compound & space group & theory & E$_f$ [eV per atom] \\
\hline
tetragonal TiVCrMn & P4mm & r2SCAN & 0.02 \\